Simulation summary

Formula & Symmetry & Theory & Remark & Formation energy [eV/atom] \\
\hline
orthorhombic Rh₂Ni₃ & Immm & r²SCAN & doubtful: it includes the strain energy of another functional's geometry & 0.0 \\
MnCo2Pd & P3m1 & r²SCAN & - & 0.0 \\
tetragonal V₇InN₂ & P4/mmm & r²SCAN & doubtful: it includes the strain energy of another functional's geometry & -0.6 \\
monoclinic PdNb₂O₆ & C2/m & r²SCAN & - & -2.3 \\
tetragonal Mg₃LiCu₂ & P4/mmm & PET-OMat-S (machine-learned potential) & - & -0.1 \\
tetragonal TiVGe & I4/mmm & LDA & - & -0.6 \\
hexagonal CrSe & P6₃/mmc & LDA & - & -0.2 \\
hexagonal MgCdZnTe₃ & P6₃mc & MACE-MPA-0 (machine-learned potential) & - & -0.6 \\
cubic Cs₂SeI₆ & Fm3̄m & PBEsol & - & -1.0 \\
tetragonal Pd₉InSn₂ & P4/mmm & SevenNet-0 (machine-learned potential) & - & -0.5 \\
hexagonal BaHfAs₂ & P6₃/mmc & vdW-DF2 & - & -1.1 \\
tetragonal TaCu₈ & I4/mmm & TM & doubtful: it includes the strain energy of another functional's geometry & 0.1 \\